Computed values

At the DFT (LDA) level, K2C4N4IBr (space group C2/m) (remark: doubtful: it includes the strain energy of another functional's geometry) shows a ΔE_mix vs. C2/m KC2N2I and C2/m KC2N2Br of 1.056 meV atom⁻¹.